| Crystal | Symmetry | System | Method | Remark | Mean electron effective mass [electron masses] |
|---|---|---|---|---|---|
| WSTe | R3m | sheet, 2 layers | r2SCAN+rVV10+SOC | doubtful | 0.55 |
| BrIK$_{2}$O$_{6}$ | R3m | - | SCAN | - | 0.52 |
| BaLaNO | R3m | - | HSE06 | - | 0.61 |
| BaFSbSe$_{2}$ | P2$_{1}$/c | - | r2SCAN+D3(BJ) | doubtful: differences from other cells or methods may come from unequal k-meshes, smearings or other settings | 0.41 |
| Mg$_{5}$STe$_{4}$ | I$\bar{4}$m2 | - | LMBJ | - | 0.31 |
| H$_{2}$HfSe | R$\bar{3}$m | - | r2SCAN+rVV10 | - | 0.49 |
| Sn4GeS4Se6 | Cm | - | GLLB-SC | - | 0.42 |
| C$_{6}$FeN$_{6}$Sn$_{2}$ | P$\bar{3}$ | two-dimensional structure, 1 layer | LDA | doubtful: the result may have an error that comes from the set-up or the analysis | 2.97 |
| AtK$_{2}$LaO$_{6}$ | Fm$\bar{3}$m | - | r²SCAN | - | 0.42 |
| CdS$_{2}$SeTe$_{3}$Zn$_{5}$ | Cm | - | PBEsol | - | 0.10 |
| CdSSe$_{4}$Zn$_{4}$ | I$\bar{4}$m2 | - | r2SCAN+SOC | - | 0.13 |
| GeMg$_{2}$N$_{4}$Si | Pmn2$_{1}$ | - | r2SCAN+D3(BJ)-ATM | - | 0.31 |
| Se$_{2}$Zr | P6$_{3}$mc | two-dimensional structure, 1 layer | r2SCAN+D3(BJ) | - | 0.41 |
| Sr2Sn2Se3S | Cm | - | r2SCAN-L | - | 0.18 |
| Mg2Zn3Se4Te | R3m | - | WC | - | 0.12 |
| Sr5N2Se2 | C2/m | - | LDA | - | 0.23 |
| BaNb$_{2}$O$_{8}$Zr | P$\bar{3}$m1 | - | r²SCAN | - | 0.99 |
| K$_{2}$MoO$_{8}$PbW | R3m | - | vdW-DF | doubtful | 1.65 |
| MoSTe$_{3}$W | P2$_{1}$/m | - | LDA | doubtful | 0.61 |
| CsK$_{3}$N$_{8}$V$_{4}$ | P$\bar{4}$m2 | - | r²SCAN | - | 0.25 |
| H$_{3}$I$_{6}$ScY$_{2}$ | Cm | - | rVV10 | doubtful | 1.41 |
| Bi$_{4}$NiPt$_{3}$Ti$_{3}$ | Cm | - | r²SCAN | - | 0.44 |
| RbLiH2Br2Cl2 | #5 | - | PBEsol+D3 | - | 0.39 |
| AsBaCuOSr | Pm | - | r²SCAN | - | 0.99 |